Simulation summary

- TiTeSe₄O₁₂ [P1̄]: MACE-MPA-0 (machine-learned potential) (remark: doubtful: the cell and its end members may not have kept one structure) formation energy referenced to the P21/c phases of TeSe₂O₆ and TiSe₂O₆ -1.377 meV atom⁻¹